Crystal; Space group; Case; Functional; Result
trigonal ZrTi2SnS8 (zirconium titanium tin sulfide); P3m1; substitutional Se on the S site (site 2 of 8), 1 of 24 replaced; r2SCAN+D3(BJ); substitutional energy 0.5 eV
rhombohedral In5NAs3Sb; R3m; -; DFT-PBEsol; softest optical mode frequency at q = 0 (negative if unstable) 26.07 cm⁻¹